Simulation summary

With HSE06 hybrid DFT, we obtain for ordered Rb0.2K0.8Br in I4/mmm a calculated band-gap energy of 5.63 eV.